Calculated properties

Task: estimate the r²SCAN+rVV10 result for C24H32FeN8O4 [P-1, triclinic].
Answer: hole effective mass mh* at 7° from [001] 44 m0

Q: What does r²SCAN give for SrLaAg2 [P4/mmm, tetragonal]?
A: The principal component of the electric field gradient at the strontium site is -2.00 ×10²¹ V/m², the η of the EFG at Sr is 0.00, the Sr quadrupolar coupling magnitude is 14.8 MHz, the highest NQR transition frequency for Sr is 2.46 MHz, the principal component of the electric field gradient at the lanthanum site is -0.36 ×10²¹ V/m² and the η of the EFG at La is 0.00.

Q: What does r²SCAN give for Hf2ZrCu4Si4 [Immm, orthorhombic]?
A: The wavelength at the reflectance minimum is 720 nm and the reflectance at the dip is 46 %.

Q: What does r²SCAN give for CuGe13Si17P [Pm, monoclinic]?
A: The ⟨q_Bader⟩(Cu) is -0.05 e, the ⟨q_Bader⟩(Ge) is -0.18 e, the ⟨q_Bader⟩(Si) is 0.20 e and the ⟨q_Bader⟩(P) is -0.98 e.

Q: What does r²SCAN+rVV10 give for Rb2SnBr2Cl2 [I4/mmm, tetragonal]?
A: The ⟨q_Bader⟩(Rb) is 0.88 e, the ⟨q_Bader⟩(Sn) is 1.27 e, the ⟨q_Bader⟩(Br) is -0.76 e and the ⟨q_Bader⟩(Cl) is -0.75 e.

Q: What does r²SCAN+rVV10 give for Ba8SbP4 [F-43m, cubic]?
A: The ∂Eg/∂p is 36.0 meV/GPa, the theoretical change in band gap per unit volumetric strain is -0.73 eV, the theoretical derivative of the smallest direct gap with respect to ln V is -0.84 eV, the d ln μ/d ln V of the magnetic moment μ is 0.05 and the bulk modulus −V(∂P/∂V) is 20.2 GPa.

Task: estimate the r²SCAN result for Sr2CaAu4Zn3 [P-4m2, tetragonal].
Answer: V/N 23 Å^3/atom

Q: What does r²SCAN give for Pd4PtAu [P4/mmm, tetragonal]?
A: The ε″ (interband, 0.5 eV) is 110, the ε″ (interband, 0.75 eV) is 61, the ε″ (interband, 1 eV) is 43, the ε″ (interband, 1.25 eV) is 32, the ε″ (interband, 1.5 eV) is 27 and the ε″ (interband, 2 eV) is 18.

Task: estimate the HSE06 result for PtSO4 (platinum(II) sulfate) [Cc, monoclinic].
Answer: theoretical VBM–CBM gap 3.6 eV

Task: estimate the r²SCAN+U shifted to the HSE06 gap result for CaMn2O4 [P2_1/m, monoclinic].
Answer: direct-transition absorption onset at α = 1 × 10⁴ cm⁻¹ 3.37 eV, theoretical absorption threshold measured from the band-gap energy 0.05 eV, direct-transition absorption onset at α = 10 × 10⁴ cm⁻¹ 5.03 eV, direct optical absorption coefficient α at λ = 589 nm 0.00 per μm and ideal solar conversion efficiency of a 0.5 micron thick PV cell without phonon-assisted absorption 1.7 %

Q: What does r²SCAN give for Sc5Si2Bi [I4/mcm, tetragonal]?
A: The electronic DOS at the Fermi energy is 0.73 per eV per atom.

Q: What does r²SCAN+rVV10 give for Li2RuBr6 [P-31m, trigonal]?
A: The mean Bader basin volume V_Bader of Li is 3.6 Å³, the mean Bader basin volume V_Bader of Ru is 14.0 Å³ and the mean Bader basin volume V_Bader of Br is 33.8 Å³.

Q: What does r²SCAN give for Hf7Co3 [P6_3mc, hexagonal]?
A: The ⟨q_Bader⟩(Hf) is 0.93 e and the ⟨q_Bader⟩(Co) is -2.17 e.

Q: What does HSE06 give for Ca2AuP [P2_1/m, monoclinic]?
A: The theoretical VBM–CBM gap is 0.9 eV.

Q: What does r²SCAN give for MgAu2Ga [P63/mmc]?
A: The N(EF) with SOC is 0.22 per eV per atom.

Task: estimate the r²SCAN result for Cu5Ge [Cmmm, orthorhombic].
Answer: plasma energy 7.69 eV, root mean square (RMS) electron velocity on the Fermi surface 9.80 ×10⁵ m/s, product of resistivity and mean free path 8.35 ×10⁻¹⁶ Ω m², lowest Drude plasma frequency 7.32 eV, maximum Drude plasma frequency 8.20 eV and product of resistivity and electron mean free path along the most favourable axis 7.45 ×10⁻¹⁶ Ω m²

Q: What does r²SCAN give for LiBa3Pu2O9 [Cm, monoclinic]?
A: The enthalpy of formation is -3.0 eV atom⁻¹.

Task: estimate the r²SCAN result for Cs2ReClF6 [C2/m, monoclinic].
Answer: μ0M 0.10 T

Task: estimate the r²SCAN result for LaZn10Al2 [Fmmm].
Answer: C_abs/V of a small sphere in water (400–700 nm) 7.8 μm²/μm³ and C_abs/V of a small sphere in water (700–1350 nm) 2.4 μm²/μm³

Q: What does r²SCAN give for the 237Np Mössbauer spectrum of Rb4CaNp3O12 [Im-3m, cubic]?
A: The chemical isomer shift of neptunium with respect to NpAl2 is -59 mm/s.

Q: What does r²SCAN give for CaLaNi2Pt6B2 [Cmmm, orthorhombic]?
A: The theoretical VBM–CBM gap is 0.0 eV.

Q: What does r²SCAN give for Ca2La2N3 [C2/m]?
A: The stiffness matrix element C44 is 38.6 GPa, the stiffness matrix element C55 is 38.9 GPa, the stiffness matrix element C66 is 44.5 GPa, the stiffness matrix element C15 is 4.6 GPa, the stiffness matrix element C25 is -3.0 GPa and the stiffness matrix element C35 is -11.6 GPa.

Q: What does r²SCAN give for YIr2Al2 [I4/mmm, tetragonal]?
A: The Y 4d PDOS at EF (states/eV/Y atom) is 0.46, the Ir 5d PDOS at EF (states/eV/Ir atom) is 0.40 and the Al 3p PDOS at EF (states/eV/Al atom) is 0.31.

Task: estimate the HSE06 result for Co3(PO4)2·H2O [P2_1/c, monoclinic].
Answer: theoretical direct band gap 4.56 eV